First-principles data

| Crystal | Space group | Case | Method | Remark | Energy relative to the Cm order [meV/atom] |
|---|---|---|---|---|---|
| BiGe2SbTe5 | #1 | P1-ordered, unlike-pair fraction 56% | DFT-PBEsol | - | -3.053 |
| Sn5Ge3O8 | P4mm | P4mm order with 33% unlike pairs | SevenNet-l3i5 (machine-learned potential) | doubtful: it includes the strain energy of another functional's geometry | 1.172 |